Calculations on Ca2ZrSnN4 (P2/m) with r2SCAN shifted to the HSE06 gap yield a refractive index at long wavelengths of 2.63, an electronic permittivity of 6.92, a refractive index at 589 nm of 2.87, a birefringence at long wavelengths of 0.215, a birefringence at 589 nm of 0.337 and an onset of direct absorption at 1 per μm of 2.32 eV.

With r2SCAN meta-GGA, we obtain for PdZnTeO6 (P-31c, No. 163) an electron density of states mass of 4.4 m_e, an effective density of conduction states at 300 K of 2.3e+20 per cm³, a distance to the next conduction band of 0.15 eV, a hole mass of 3.4 m_e, a hole density of states mass of 12 m_e and an effective density of valence states at 300 K of 1e+21 per cm³.